Calculated properties

an antiparallel bilayer of HfSe2 in AbC AcB stacking, at -4% biaxial strain, sites lettered from the bottom, anions in capitals
functional: r2SCAN+rVV10
remark: not checked against measurements
spacing of the atomic planes bounding the van der Waals gap: 3.186 Å
electrostatic potential difference (vacuum above minus vacuum below): 82.4 mV
ω_shear (rigid layers): 11.6 cm^-1
LB mode frequency (rigid-layer approximation): 26.9 cm^-1
site-averaged interlayer electrostatic potential difference φ_upper − φ_lower: 70.8 mV
interlayer electron transfer (bottom to top): -1.98 ×10¹² cm⁻²

dissociation of adsorbed N2H4 into 2 adsorbed NH2 on Ru(0001)
functional: r2SCAN+rVV10//rev-vdW-DF2
remark: the same calculation in rev-vdW-DF2 missed its lab check
energy barrier for the surface reaction from the adsorbed initial state: 0.40 eV
transition-state level on the energy profile, with the gas-phase reactant as zero: -1.51 eV

W native oxide (a-WO3 model, OH coverage 4.1 nm⁻²) versus a-SiO2 (OH coverage 4.1 nm⁻²), initial uptake of tricarbonyl(trimethylenemethane)ruthenium after the inhibitor (dimethylamino)trimethylsilane (100 Pa; a full layer wherever it stays), precursor pressure of 10 Pa
functional: transition-state theory on optB88-vdW//r2SCAN+rVV10 (no better than guessing on published processes)
remark: r2SCAN+rVV10 missed its lab check on sticking probabilities; first steps on ideal surfaces, not a film's selectivity; one patch of a glass that a learned potential made; the limits are for a further step that takes 1 s or no time; the reference surface relaxed to a lower form; the slab has a lower form; this approach missed its lab check on selectivity; uptake on SiO2 is rough; uptake on oxidised W is rough
lower bound on log₁₀(r_W,ox/r_SiO2) for oxidized W at 150 °C: -12.8
lower bound on log₁₀(r_W,ox/r_SiO2) for oxidized W at 250 °C: -12.7
upper limit of the base-10 logarithm of the uptake rate on oxidised tungsten relative to SiO2 at 150 °C: 3.8
upper limit of the base-10 logarithm of the uptake rate on oxidised tungsten relative to SiO2 at 250 °C: 4.3

w-GaN:Lu with Lu at 4.17% of cation sites, cell and ions relaxed to zero stress, single Ga46Lu2N48 SQS cell
functional: HSE
remark: not checked against measurements
√(C33^D/ρ): 7.74 km/s

monoclinic hafnium oxide (P21/c), B_Hf, charge +1, spin 1, about C1 symmetry, nucleus: O with 3 Hf at 2.11 to 2.24 Å and 1 O at 2.19 Å, 3.84 Å from the atom with the most spin
functional: r2SCAN on HSE06 geometries
remark: a lower, rearranged state exists; in a test radical the isotropic part was over 25% off the all-electron value
¹⁷O isotropic hyperfine coupling constant: -37.5 MHz
oxygen-17 anisotropic hyperfine constant b, defined by A∥ = a + 2b: -48.8 MHz

isolated neutral Si–Sb diatomic system, lowest state found, referenced to the free atoms
functional: scalar-relativistic ωB97M-V
remark: not checked against measurements; the basis may hold a barely bound electron too tightly
interaction potential at an internuclear distance of 0.4 Å: 2495.6 eV

amorphous SiO2 with a surface OH density of 4.1 nm⁻², C atom (in C4H12N2Zr; bonded to 3 H and N; one of 4 alike) of the adsorbed product of the step O-H* + O-Zr(NMe2)3* → (O)2Zr(NMe2)2* + HNMe2 (earlier: Zr(NMe2)4 binds at O-H and loses NMe2 as HNMe2), at a coverage of 0.69/nm²
functional: r2SCAN ΔSCF on r2SCAN+rVV10 geometries
remark: not checked against measurements; one small patch, and a learned potential made the glass; the surface is metastable, as it has a lower form; the product may have lower forms
C 1s core-level shift relative to C bonded to 3 H and N in gas-phase Zr(NMe2)4: 0.19 eV
carbon 1s binding-energy shift due to initial-state effects, relative to C bonded to 3 H and N in an isolated TDMAZr molecule: 0.60 eV
final-state (screening) part of the C 1s shift (relative to C bonded to 3 H and N in gaseous Zr(NMe2)4): -0.41 eV

β-Ga2O3 (C2/m), Be on Ga's site next to C on O's site, charge +3, at a 6-fold site of Ga and a 4-fold site of O, C1 but nearly Cs symmetry, local vibrational mode: the 2nd highest of 3
functional: r²SCAN
fraction of the mode's kinetic energy localized on the defect's C atom: 0.54
fractional contribution to the mode's kinetic energy from the larger contributor of 2 oxygen atoms 1.29 Å from the defect's carbon: 0.24
proportion of the vibrational mode's kinetic energy carried by an O neighbour 1.29 Å away from the C of the defect (lesser share of 2 such neighbours): 0.20

Ca2Cu2Ga (Immm), r2SCAN structure, axes a < b < c
functional: LAK
G/A (ballistic) across (001): 0.223 ×10¹⁵ S/m²
G/A (ballistic) across (100): 0.554 ×10¹⁵ S/m²
G/A (ballistic) across (010): 0.441 ×10¹⁵ S/m²
G/A (ballistic) across (110): 0.563 ×10¹⁵ S/m²
G/A (ballistic) across (101): 0.530 ×10¹⁵ S/m²
G/A (ballistic) across (011): 0.395 ×10¹⁵ S/m²

Mo5Ge3C (P63/mcm), r2SCAN structure
functional: r²SCAN
a-axis ρ₀λ figure of merit in the constant-mean-free-path approximation: 23.7 ×10⁻¹⁶ Ω m²
product of bulk resistivity and electron mean free path for current along c, with constant mean free path: 9.10 ×10⁻¹⁶ Ω m²
resistivity scaling figure of merit ρλ (constant-λ approximation, from orientation-averaged σ): 15.4 ×10⁻¹⁶ Ω m²

polar Pca2₁ phase of Hf0.5Zr0.5O2 with 9.38 cat.% Ba and compensating vacancies on 4.69% of O sites, cell and ions relaxed to zero stress, single Zr15Hf14Ba3O61 SQS cell
functional: DFT-LDA
remark: not checked against measurements; a more distorted form of the stress-free polar phase is lower
calculated E_gap (counting any defect levels): 3.54 eV

an isolated pair of neutral Mo and Sn atoms, lowest electronic state found, classical scattering by the repulsive part of the potential, by centre-of-mass energy
functional: scalar-relativistic r2SCAN
remark: not checked against measurements
cross section for momentum transfer at an energy of 100 eV: 5.37 Å²
cross section for momentum transfer at an energy of 300 eV: 3.35 Å²
cross section for momentum transfer at an energy of 1000 eV: 1.87 Å²
cross section for momentum transfer at an energy of 3000 eV: 1.02 Å²

oxygen vacancy near the a-Al2O3/a-In3GaZn2O8 interface, mixed In/Zn coordination (2 In, 2 Zn), 5.2 Å inside a-In3GaZn2O8 from interface 2
functional: HSE
remark: one site in one model; shallow levels aren't counted; a lower structure may be missing
Fermi-level-independent charge state in the band gap of amorphous In3GaZn2O8: 2 e

In-Zn-O in the amorphous phase (In:Zn at. ratio 1:5), O atom (neighbours Zn at 1.93 Å (which has 5 O), Zn at 1.94 Å (3 O), Zn at 2.03 Å (5 O), In at 2.17 Å (6 O); 3.0 Å from the defect) at an O vacancy holding one H (charge -1; as H on metal; the missing O was bonded to 4 Zn; nearest metals Zn at 1.8 Å, Zn at 1.9 Å, Zn at 2.4 Å, Zn at 2.6 Å and Zn at 3.2 Å)
functional: r2SCAN ΔSCF
remark: not checked against measurements; a learned potential made the glass; it may ionize in a larger cell; metals trap two of the electrons, and in HSE06 such forms are almost never as stable as charge +1; without the cell's charged background, about 0.2 eV higher per unit of positive charge
O 1s core-level shift (CLS) from the mean O binding energy in the pristine film: -0.48 eV

loss of one Si atom from adsorbed SiCH3 to the W(110) surface, leaving CH3* and Si*
functional: optB88-vdW//rev-vdW-DF2
remark: the same calculation in rev-vdW-DF2 missed its lab check
energy barrier for the surface reaction from the adsorbed initial state: 1.21 eV

bare amorphous InGaZnO4, C atom (bonded to O and Co, and to O of the surface) of intact adsorbed CoCp(CO)2, coverage 0.86 per nm²
functional: r2SCAN on r2SCAN+rVV10 geometries
remark: one small patch, and a learned potential made the glass; a bond of the surface opens
Bader charge on C in the ground state: 1.35 e